DFT results

At the LDA level, CaTi<sub>2</sub>GeO<sub>6</sub> [#225] shows an effective mass of electrons of 0.53 m₀.